First-principles data

When the gas-phase ion-pair formation e⁻ + BuPO3H2 → CH3CH2CH2CH2PO2OH⁺ (rearranged) + H⁻ + e⁻ (parent molecule: butylphosphonic acid) is calculated with r²SCAN-D4//ωB97X-D3(BJ) (remark: not checked against measurements), the thermochemical threshold energy at 0 K is 11.42 eV.